At the r²SCAN level, Sr5Mg3 (space group P6_3/mcm, No. 193) shows a volume of 43.5 Å³/atom.